First-principles data

According to r2SCAN+rVV10, the reaction AlMe2(OiPr) → AlMe(OiPr)* + Me* (dissociative adsorption) on uncovered Co(0001) surface (0.84 nm² cell) (remark: not checked against measurements) has an adsorption energy before reaction (negative if bound) of -1.87 eV, a reaction energy (from the separated reactants to the product) of -2.23 eV and a reaction energy (from the separated reactants to the product, at the best site found) of -2.31 eV.
According to RPBE//r2SCAN+rVV10, the ligand transfer O* + WOF4 → O-WOF3* + F*, which hands F to a top Mg atom (originally bonded to 5 O) on adsorbate-free MgO(100) (1.41 nm² cell) (remark: not checked against measurements) has an adsorption energy before reaction (negative if bound) of -1.28 eV and a reaction energy (from the separated reactants to the product) of 0.53 eV.
At the RPBE//r2SCAN+rVV10 level, the reaction Ga(CH3)3(g) + H* → Ga(CH3)2* + CH4(g) (exchange with a surface group; the molecule's C atom bonds to the surface group's H atom, and the rest of the molecule stays on the surface) at a surface In atom on H/InN(0001) (H on three top atoms in four, 1.30 nm² cell) (remark: not checked against measurements) shows an adsorption energy before reaction (negative if bound) of 0.00 eV, a reaction energy (from the separated reactants to the separated products) of -0.92 eV, a reaction energy (from the separated reactants to the adsorbed products, before desorption) of -0.82 eV and a desorption energy of the gaseous product of -0.09 eV.
At the rev-vdW-DF2//r2SCAN+rVV10 level, the reaction N2H4 → NH2* + NH2* (dissociative adsorption) on uncovered Cu(110) surface (1.08 nm² cell) (remark: not checked against measurements) shows an adsorption energy before reaction (negative if bound) of -1.23 eV and a reaction energy (from the separated reactants to the product) of -2.80 eV.
At the HSE06-D3(BJ)//r2SCAN+rVV10 with a ωB97M-V cluster correction level, the reaction O-Al(NMe2)2* + H2O → O-Al(NMe2)(OH)* + HNMe2 (co-reactant's ligand exchange; following O-H* + Al(NMe2)3 → O-Al(NMe2)2* + HNMe2; the grafted Al is bonded to one O and one OH of the surface) on α-cristobalite SiO2(101) with 4.9 single silanols per nm² (1.63 nm² cell) (remark: not checked against measurements; includes a rearrangement of the surface) shows an adsorption energy before reaction (negative if bound) of -0.74 eV.
At the RPBE//r2SCAN+rVV10 level, the ligand transfer O* + SiF4 → O-SiF3* + F*, which hands F to a top Hf atom (originally bonded to 6 O) on clean m-HfO$_2$($\bar{1}$11) (1.31 nm² cell) (remark: not checked against measurements) shows an adsorption energy before reaction (negative if bound) of -0.49 eV, a reaction energy (from the separated reactants to the product) of -0.66 eV and a reaction energy (from the separated reactants to the product, at the best site found) of -0.79 eV.
According to rev-vdW-DF2//r2SCAN+rVV10, the ligand transfer F* + SiH4 → H* + SiH3F, which hands H to a top Li atom (originally bonded to 5 F) on LiF surface with (100) orientation (1.18 nm² cell) (remark: not checked against measurements) has an adsorption energy before reaction (negative if bound) of -0.17 eV and a reaction energy (from the separated reactants to the separated products, in the surface's lowest form found) of 1.46 eV.
According to r2SCAN+rVV10, the reaction Zn(C2H5)2(g) + NH2* → NH(ZnC2H5)* + C2H6(g) (exchange with a surface group; the two bonds swap partners) at a surface Ga atom on H-passivated GaN(0001), except at the reaction site (H on three top atoms in four, a neighbouring Ga bears H, 1.05 nm² cell) (remark: not checked against measurements; the surface rearranged as it relaxed) has an adsorption energy before reaction (negative if bound) of -0.79 eV, a reaction energy (from the separated reactants to the separated products) of -0.72 eV, a reaction energy (from the separated reactants to the adsorbed products, before desorption) of -1.25 eV and a desorption energy of the gaseous product of 0.53 eV.
According to r2SCAN+rVV10, the etch step *GeF + HF(g) → *GeF-F + H (on 1 O) (HF splitting its H-F bond; once the site has reacted with 1 HF) on bare rutile GeO2(110) (1.07 nm² cell) (remark: not checked against measurements; sensitive to the slab's thickness) has an adsorption energy before reaction (negative if bound) of -0.96 eV.
At the r2SCAN+rVV10 level, the etch step (*N)TiF3 + HCl(g) → *NH + TiClF3(g) (HCl breaking the last Ti-N back bond; once the site has reacted with 2 HF; Ti in place of the reacting Si atom; the site also has a dative bond to *NH; the site also has a dative bond to *NH2) on β-Si$_3$N$_4$(0001) with a mixed termination of 6.0 NH$_2$ nm⁻² and 6.0 NH nm⁻² (1.50 nm² cell) (remark: not checked against measurements; a proton is already shared or passed in the adsorbed state; the reference surface relaxed to a lower form) shows an adsorption energy before reaction (negative if bound) of -1.22 eV.
At the r2SCAN+rVV10 level, the etch step *Ga + *OH + HCl(g) → *Ga-Cl + H2O(g) (HCl turning OH into H2O; once the site has reacted with 1 HCl) on pristine (010) facet of β-phase Ga$_2$O$_3$ (1.37 nm² cell) (remark: not checked against measurements; the surface is metastable, as it has a lower form) shows an adsorption energy before reaction (negative if bound) of -0.34 eV, a reaction energy (from the separated reactants to the separated products) of 0.02 eV and a reaction energy (from the separated reactants to the adsorbed products, before desorption) of -1.42 eV.
At the r2SCAN+rVV10 level, the etch step (*Ge)(*GeH)2GeI + HI(g) → (*GeH)2GeI2 + *GeH (HI breaking the Ge-Ge back bond) on Ge(110) surface with each topmost Ge atom bonded to one H atom (1.36 nm² cell) (remark: not checked against measurements) shows an adsorption energy before reaction (negative if bound) of -0.20 eV.